First-principles data

bixbyite Sc$_{2}$O$_{3}$, $\mathrm{Mg_{Sc}}$–$\mathrm{Zr_{Sc}}$, charge 0, on the Sc site with 6 O at 2.12 Å and the Sc site with 6 O at 2.08 to 2.16 Å, atom: O with 1 Zr at 2.05 Å, 2 Sc at 2.10 to 2.17 Å and 1 Mg at 2.17 Å, 2.1 Å from the defect | HSE06 ΔSCF on r2SCAN geometries (remark: such values missed their lab check) | O 1s binding energy shift with respect to the pristine bulk: 0.16 eV
hydroxylated hexagonal La2O3(0001), with 10.0 OH per nm², surface O atom (bonded to H and 2 La, and to Al of the adsorbate; donating an H bond to O; 0.2 Å above the adsorbate-free surface's top heavy atom) beside the adsorbed product of the step O-AlEt2* + H2O → O-AlEt(OH)* + C2H6 (earlier: AlEt3 monomer binds at O-H and loses Et as C2H6), coverage 0.83 per nm² | r2SCAN ΔSCF on r2SCAN+rVV10 geometries (remark: its lab check passed, but had no case like this; one of several forms of this termination; the surface is metastable, as it has a lower form; the substrate's O line converged slowly; the product may have lower forms; a little less sure, as it converged slowly) | binding energy offset of the oxygen 1s photoemission peak from the substrate's own peak: 3.24 eV | O 1s core-level shift from the substrate line (final-state part only): 1.58 eV
4H-SiC (space group P6$_{3}$mc, hexagonal), $\mathrm{Al_{Si}}$–$\mathrm{O_{C}}$, 4H polytype, charge -1, on the Si site with 4 C at 1.88 to 1.89 Å and the C site with 4 Si at 1.88 to 1.90 Å, atom: O with 2 Si at 1.71 to 1.75 Å and 1 Al at 1.91 Å, part of the defect | HSE06 ΔSCF on r2SCAN geometries (remark: such values missed their lab check) | O 1s core-level shift with respect to O_C in the +2 charge state: -2.72 eV
amorphous Al$_{2}$O$_{3}$ on an amorphous InGaZn$_{4}$O$_{7}$ substrate, O atom (bonded to 2 Al at 1.77 to 1.88 Å and 1 Ga at 1.85 Å; 4.7 Å from the defect's centre; 0.5 Å into the amorphous Al2O3 from the interface) at an O vacancy (charge 0; 1.4 Å into the amorphous InGaZn4O7 from the interface) in a stack | PBEsol ΔSCF on HSE06 geometries (remark: atoms' shifts narrowly missed their lab check; one small model of the interface) | O 1s CLS vs. mean BE inside defect-free a-Al$_{2}$O$_{3}$: 0.63 eV | O 1s binding energy shift due to initial-state effects, relative to the line averaged over the interior of the amorphous Al$_{2}$O$_{3}$ before the defect is introduced: 0.95 eV | final-state term in ΔE$_{B}$(O 1s), taking the interior mean of the defect-free amorphous Al$_{2}$O$_{3}$ as zero: -0.32 eV
amorphous In-Ga-Zn-O (In:Ga:Zn = 1:3:2), O atom (of a hydroxyl; neighbours Ga at 1.86 Å (which has 4 O), Zn at 2.07 Å (5 O); H at 0.969 Å; 0.97 Å from the defect) at interstitial H (charge -1; as a hydroxyl; nearest metals Ga at 2.3 Å, Zn at 2.5 Å, Zn at 3.0 Å, In at 3.2 Å and Zn at 3.4 Å) | HSE06 ΔSCF on r2SCAN geometries (remark: a learned potential made the glass; metals trap two of the electrons, and in HSE06 such forms are almost never as stable as charge +1; without the cell's charged background, about 0.2 eV higher per unit of positive charge) | O 1s core-level shift (CLS) from the mean O binding energy in the pristine film: 1.94 eV
amorphous Al$_{2}$O$_{3}$ on an amorphous InGaZnO$_{4}$ substrate, O atom (bonded to 3 Al at 1.77 to 1.98 Å; 2.1 Å from the defect's centre; 4.7 Å into the amorphous Al2O3 from the interface) at an O vacancy (charge +2; 4.3 Å into the amorphous Al2O3 from the interface) in a stack | HSE06 ΔSCF (remark: atoms' shifts narrowly missed their lab check; one small model of the interface; includes a wider rearrangement of the stack) | O 1s CLS vs. the same atom with the defect absent: 1.37 eV
β-Ga2O3 (space group C2/m), Be on Ga's site next to Zr on Ga's site, charge 0, on the Ga site with 4 O at 1.84 to 1.87 Å and the Ga site with 6 O at 1.94 to 2.08 Å, atom: O with 1 Be at 1.74 Å, 1 Ga at 1.97 Å and 1 Zr at 1.97 Å, 1.7 Å from the defect | r2SCAN ΔSCF (remark: such values missed their lab check) | ΔE$_{B}$(O 1s) relative to the same site in the perfect lattice: -0.29 eV | O 1s core-level shift with respect to the site-averaged pristine bulk value: -0.51 eV | initial-state contribution to the O 1s core-level shift relative to the same site in the perfect crystal: -0.23 eV | final-state contribution to the O 1s core-level shift relative to the same site in the perfect crystal: -0.06 eV
pristine copper (111) substrate, O atom (bonded to C; one of 6 alike) of intact adsorbed dicobalt hexacarbonyl tert-butylacetylene, coverage 0.67 per nm² | r2SCAN ΔSCF on r2SCAN+rVV10 geometries (remark: not checked against measurements; partly dissociated, with a bond stretched by over 18%) | ΔE$_{B}$(O 1s) + Φ(adsorbate-free surface), relative to gaseous Co2(CO)6(HC≡CtBu), O bonded to C: -3.05 eV | initial-state part of the O 1s shift (relative to O bonded to C in gaseous CCTBA, after adding the adsorbate-free surface's work function): -0.37 eV | final-state (screening) part of the O 1s shift (relative to O bonded to C in gaseous CCTBA, after adding the adsorbate-free surface's work function): -2.68 eV